monoclinic P21/c ZrO₂ co-doped with Al (12.5%) and W (6.25%) on the cation sublattice (stress-free, Zr₂₆Al₄W₂O₆₄ SQS supercell, one configuration) was studied in HSE06 on r2SCAN+rVV10 geometries (remark: not checked against measurements), where its calculated energy band gap (counting any defect levels) equals 4.07 eV.
Within r²SCAN, Y migration by the vacancy mechanism in ScAl (Pm-3m) (on Sc's site, paired with a vacancy of Sc) (remark: not checked against measurements) is found to have a vacancy–solute binding energy, positive for attraction of 0.12 eV.
Within r2SCAN + spin-orbit coupling, CoPtO2 (R-3m) (remark: not checked against measurements) is found to have a squared Drude plasma frequency (ħω_p)² along a of 32.1 eV² and a ħ²ω_p² (Drude, E ∥ c) of 0.0129 eV².
The reaction N-SiH(NMe2)2* + N → N-Si(NMe2)2* + NH (hydrogen abstraction by a radical; following N-H* + SiH(NMe2)3 → N-SiH(NMe2)2* + HNMe2; the grafted Si is bonded to one NH of the surface) on β-Si₃N₄(0001) slab with 6.0 NH₂ and 6.0 NH surface sites per nm² (1.50 nm² supercell) was studied in r2SCAN+rVV10, where its energy of the slab's highest occupied state with respect to vacuum after reaction and desorption of any gaseous byproduct equals -3.88 eV, its lowest unoccupied energy level of the product slab with respect to vacuum, without any gaseous by-product equals -1.79 eV and its Δμ⊥ per cell after the step vs. the surface before it (positive outward, any gas product removed) equals 0.03 e Å.
The Si_{Hf}–Sc_{Hf} pair in monoclinic HfO₂ (P2₁/c) (charge -2, spin 1/2, about C1 symmetry, nucleus: Si with 3 O at 1.66 to 1.68 Å, part of the defect and with the most spin) was studied in PBEsol on HSE06 geometries (remark: the isotropic part lacks core polarization), where its A_iso(²⁹Si) equals -1513 MHz and its A_dip(²⁹Si) (A∥ = A_iso + 2A_dip) equals -54.5 MHz.
Within PBEsol on HSE06 geometries, C on Si's site (charge +1; spin moment 1 μB; 2.3 Å into the 4H-SiC from the interface; nearest its centre are C at 0.0 Å, C at 1.5 Å and C at 1.5 Å) in a stack of SiO2 on 4H-SiC(1-100) (remark: atoms' shifts narrowly missed their lab check; one small model of the interface) is found to have a defect-induced initial-state C 1s binding-energy shift for one atom 1.5 Å from the defect center (lower-valued of 2 site types at that distance) of 1.47 eV, a defect-induced initial-state C 1s binding-energy shift for one atom 1.5 Å from the defect center (higher-valued of 2 site types at that distance) of 1.53 eV, a defect-induced initial-state ΔEB(C 1s) for one atom at a distance of 1.6 Å from the defect center of 1.45 eV, a defect-induced initial-state ΔEB(Si 2p) for one atom at a distance of 2.7 Å from the defect center of 0.64 eV, an initial-state Si 2p BE shift due to the defect for the atom with the 3rd highest of 3 distinct values 2.8 Å from its center of 0.41 eV and an initial-state ΔBE(Si 2p) due to the defect (single atom, 2nd highest ΔBE of 3 site types 2.8 Å from defect center) of 0.52 eV.
The etch step (*O)SiF3 + NF3(g) → *ONF2 + SiF4(g) (NF3 breaking the last Si-O back bond; once the site has reacted with 1 HF) on amorphous SiO₂ with an areal fluorine density of 4.1 atoms/nm² (Si center with bond distances of 1.56, 1.57 and 1.57 Å to F and 1.61 Å to O before reaction, 1.61 Å bond cleaved, 1.45 nm² simulation cell) was studied in HSE06-D3(BJ)//r2SCAN+rVV10 (remark: not checked against measurements; a better way to the gas may need less; one patch of a glass that a learned potential made; one site of one small amorphous model; the surface is metastable, as it has a lower form), where its desorption energy of the gas-phase product equals 0.29 eV.
The reaction PHC(CH3)3* → PC(CH3)3* + H* (decomposition of an adsorbed fragment; the group's H moves to a surface Ge atom that is three or more bonds from its site, and its P atom bonds to a surface Ge atom that is two bonds from its site) at the two atoms of one dimer (Ge-PHC(CH3)3 and Ge-H) on otherwise clean germanium (001)-(2×1) surface (2.56 nm² surface cell) was studied in r2SCAN+rVV10 (remark: this method missed its lab check on barriers), where its activation energy equals 1.29 eV and its reverse barrier equals 1.08 eV.
Within rev-vdW-DF2, N₂H₄ on chd-precovered Ru(0001) (1.3 chd/nm²) (1.59 nm² cell, chd: 1,3-cyclohexadiene) (remark: this method missed its lab check on clean surfaces; the search may have missed a lower arrangement of the layer) is found to have an adsorption energy E_ads (negative = bound) of -1.36 eV.
Within rev-vdW-DF2//r2SCAN+rVV10, the etch step (*Si)2(*SiH)Si(OH) + HBr(g) → (*Si)2(*SiH)SiBr + H2O(g) (HBr replacing OH) on (2×1)-reconstructed Si(100) with OH/H-capped dimers (one of each per dimer), every OH on the same side of the row (1.18 nm² surface cell) (remark: not checked against measurements; a proton is already shared or passed in the adsorbed state; the surface is metastable, as it has a lower form) is found to have an adsorption energy of the unreacted molecule (negative = exothermic) of -0.50 eV.
Within ωB97M-V/SMD//B3LYP-D4, the silicon nitride wet-etch step in which water, aided by H₂SO₄, cleaves the Si-N bond of the model cluster Si(OH)₃-NHSiH₃ in aqueous solution (associative reaction path, 1 M etchant as a preformed complex, 3 added explicit waters) (remark: this method missed its lab check) is found to have an electronic energy of the pre-reaction complex with respect to the separated reactants of -52.3 kJ/mol.
Within transition-state theory on r2SCAN+rVV10, the reaction O-H* + AlMe2(OiPr) → O-AlMe(OiPr)* + CH4 (first ligand exchange) on amorphous Ta₂O₅ with a surface OH concentration of 4.7 per nm² (1.27 nm² surface cell) (remark: this method missed its lab check on barriers; one patch of a glass that a learned potential made) is found to have a log10 of the rate constant in s⁻¹ from the adsorbed state at 100 °C of 4.2, a log10 of the rate constant in s⁻¹ from the adsorbed state at 200 °C of 5.7, a log10 of the rate constant in s⁻¹ from the adsorbed state at 300 °C of 6.8 and a log10 of the rate constant in s⁻¹ from the adsorbed state at 400 °C of 7.5.